Calculations on the (010) face of monoclinic Ca2CrNbO6 (space group P21/c, no. 14) (11.0-Å-thick slab) with DFT-HSE06 (remark: not the ground state) yield a mean distance to the nearest neighbour of 1.989 Å, a distance between the film's outermost nuclei of 10.16 Å and a shortest distance between two atoms of 1.797 Å.
With DFT-HSE06, we obtain for the (110) face of tetragonal MgZrN2 (space group I41/amd, no. 141) (7.9-Å-thick slab) a mean distance to the nearest neighbour of 2.113 Å, a distance between the film's outermost nuclei of 6.159 Å and a shortest distance between two atoms of 2.075 Å.
With DFT-r2SCAN, we obtain for the (110) face of cubic CuGaGe (space group F-43m, no. 216) (6.1-Å-thick slab) a mean distance to the nearest neighbour of 2.492 Å, a distance between the film's outermost nuclei of 4.263 Å and a shortest distance between two atoms of 2.451 Å.
With DFT-r2SCAN, we obtain for the (100) surface of KScRu2O6 (space group Imm2) (5.6 Å film) a mean distance to the nearest neighbour of 1.974 Å, a distance between the film's outermost nuclei of 4.677 Å and a shortest distance between two atoms of 1.816 Å.
With DFT-PBEsol, we obtain for the (100) face of marcasite-type RuN2 (8.1-Å-thick slab) a mean distance to the nearest neighbour of 1.507 Å, a distance between the film's outermost nuclei of 6.681 Å and a shortest distance between two atoms of 1.226 Å.
With DFT-PBEsol, we obtain for the (110) surface of Co5Ga4Al (space group P4/mmm) (6.0 Å film) a mean distance to the nearest neighbour of 2.416 Å, a distance between the film's outermost nuclei of 4.341 Å and a shortest distance between two atoms of 2.363 Å.
Calculations on a (001) film of RuInO4 (about 8 Å thick (on the ordered crystal's own axes), with Se for the outermost O) with DFT-PBEsol yield a mean distance to the nearest neighbour of 2.011 Å, a height between the outermost atoms of 8.239 Å and a distance from a replaced site to the nearest atom of the rest of the film of 2.330 Å.
With DFT-r2SCAN, we obtain for the (001) face of orthorhombic MgHf2O5 (space group Cmcm, no. 63) (15.5-Å-thick slab) a mean distance to the nearest neighbour of 1.972 Å, a distance between the film's outermost nuclei of 14.49 Å and a shortest distance between two atoms of 1.832 Å.